Computed values

Formula; Space group; Case; Method; Remark; Result
substitutional Sc_Al at the coincidence boundary between Al3Sc (111) and N-terminated wz-AlN (000-1); -; one antisite atom per 1.16 nm², 4:13 coincidence of surface cells, 13.9° rotation, AlN strained by 3.2% and 3.2%; RPBE; "the same calculation in r2SCAN missed its lab check; an idealized interface, with no sites tried inside the AlN; the conductor would break within itself first; the fracture surfaces are metastable; includes a transfer of charge that parted faces wouldn't have"; Rice-Wang change in the work of separation per antisite atom (negative if embrittling) (antisite atom on the AlN fracture surface) -3.99 eV
A-lanthanum(III) oxide; -; N(O), spin state with total moment 1 μB for defect charge +2 and 0 μB for defect charge +1; DD-r²SCAN; one charge is never the lowest (negative U); "mass-weighted displacement ΔQ between the charge states (+2/+1) 3.64 amu^½ Å; largest displacement of an atom between the charge states (+2/+1) 0.31 Å"
Ti2AlC; P63/mmc; Rh migration by the vacancy mechanism, on Al's site, paired with a vacancy of Al; RPBE on r²SCAN geometries; the same calculation in r2SCAN missed its lab check; activation energy of diffusion at a fixed vacancy concentration 0.60 eV
GaN (gallium(III) nitride); -; (B(Ga)–Fe(Ga)) defect complex, charge 0, C1 symmetry, local vibrational mode: the 2nd highest of 7; DFT (r2SCAN); may lie within the host's longitudinal optical band; "harmonic wavenumber 757 cm-1; harmonic wavenumber (¹⁰B in place of ¹¹B at the defect's B) 771 cm-1"
Si (elemental silicon); -; (Sn(Si)–Cu(i)) defect complex, charge 0, spin 1/2, about C2v symmetry, nucleus: Si with 4 Si at 2.36 Å, 4.71 Å from the atom with the most spin, mean of 2 alike; r²SCAN on HSE06 geometries; probably depends on the cell's size; net spin on the atom (in its Voronoi cell) 0.004 electrons
interstitial H near the interface of amorphous Al2O3 on ZnO(11-20); -; 2.7 Å into the amorphous Al2O3 from interface 1, bonded to 1 O at charge +1, bonded to 2 Al at charge -1; hybrid DFT (HSE06); one site in one model; "net spin moment (charge state 0) 1 μB; length of the H atom's shortest bond, to Al (charge state 0) 1.629 Å; intrinsic atomic orbital (IAO) charge of the H atom (charge state 0) -0.25 e; largest Hirshfeld spin of one atom, on O (charge state 0) 0.72 μB"
amorphous oxide with a metal composition of In:Ga:Zn = 3:2:1; -; O atom (bonded to 1 In and 2 Ga at 1.85 to 2.09 Å), melt-quench model no. 8, without defects; r²SCAN with semicore states; "such values missed their lab check; a learned potential made the glass"; quadrupole coupling C_Q of ¹⁷O 4.79 MHz
bixbyite indium sesquioxide; Ia-3, #206; (Al(In)–Mg(In)) defect complex, charge 0, spin 1/2, on the In site with 6 O at a mean 2.18 Å and the In site with 6 O at a mean 2.19 Å, about C1 symmetry, nucleus: In with 6 O at 2.10 to 2.26 Å, 3.93 Å from the atom with the most spin; hybrid DFT (HSE06); "a lower, rearranged state exists; the isotropic part lacks core polarization"; "principal ¹¹⁵In hyperfine value (smallest in size) -30.4 MHz; principal ¹¹⁵In hyperfine value (middle in size) -30.9 MHz; principal ¹¹⁵In hyperfine value (largest in size) -31.4 MHz"
W(110) (clean surface); -; "W atom (in Cl3W; bonded to 3 Cl, and to 4 W of the surface) of the adsorbed product of the step WCl4* → WCl3* + Cl* (earlier: WCl5 dissociates at its bond to Cl), surface coverage 0.88 nm⁻²"; PBEsol ΔSCF on r²SCAN+rVV10 geometries; "not checked against measurements; the product may have lower forms; less sure for a transition metal in a compound"; core-level W 4f7/2 binding-energy shift (relative to W bonded to 6 F in gaseous WF6, after adding the adsorbate-free surface's work function) -8.93 eV
α-AlF3(01-12) at the hexacoordinated surface site; -; ligand transfer F* + SiCl(CH3)3 → Cl* + SiF(CH3)3, which hands Cl to a top Al atom (originally bonded to 6 F), surface unit cell of 1.92 nm²; HSE06-D3(BJ)//r²SCAN+rVV10; not checked against measurements; "adsorption energy before reaction (negative if bound) -1.09 eV; reaction energy (from the separated reactants to the adsorbed products, before desorption) -0.62 eV; reaction energy (from the separated reactants to the separated products, in the surface's lowest form found) -0.05 eV"
amorphous oxide with a metal composition of In:Ga:Zn = 1:2:1; -; Ga atom (bonded to 4 O at 1.83 to 1.84 Å), melt-quench model no. 8, without defects; LAK on r²SCAN geometries; "such values missed their lab check; a learned potential made the glass; the sign means little, as η is near 1"; quadrupole coupling C_Q of ⁷¹Ga -3.3 MHz
monoclinic zirconium oxide; P21/c, #14; Ti(Zr), spin state with total moment 0 μB for defect charge 0 and 1 μB for defect charge -1; hybrid DFT (HSE06); such energies were too low in their lab check; "vertical emission energy if radiative (electron capture at charge 0) 0.50 eV; vertical photoionization energy (electron release from charge -1) 2.58 eV"